With r2SCAN+rVV10, we obtain for a neutral Be atom on In's site in adsorbate-free InSb(110) (1.80 nm² surface cell) a Bader charge of the Be atom (in the top atomic layer) of 1.45 e, a Bader charge of the Be atom (in the second atomic layer) of 1.45 e, a Bader charge of the Be atom (in the third atomic layer) of 1.46 e, a Bader charge of the Be atom (in the fourth atomic layer) of 1.46 e and a Bader charge of the Be atom (in the sixth atomic layer) of 1.46 e. Calculations on a neutral Be atom on Ga's site in adsorbate-free GaSb(110) (1.58 nm² surface cell) with r2SCAN+rVV10 yield a Bader charge of the Be atom (in the top atomic layer) of 1.46 e, a Bader charge of the Be atom (in the second atomic layer) of 1.45 e, a Bader charge of the Be atom (in the third atomic layer) of 1.46 e, a Bader charge of the Be atom (in the fourth atomic layer) of 1.47 e and a Bader charge of the Be atom (in the sixth atomic layer) of 1.47 e. Calculations on Be on Y's site in YAG (Y3Al5O12) (Ia-3d) with DFT (r2SCAN) (remark: this charge state isn't settled) yield a Bader charge of the Be atom (defect charge +2) of 1.78 e and a Bader charge of the Be atom (defect charge -1) of 1.77 e. With r2SCAN+rVV10, we obtain for Al-site Be in GaAlSb2 (P-4m2, no. 115) (alloy with an ordered atomic arrangement) a Bader charge of the Be atom (defect charge -1) of 1.48 e.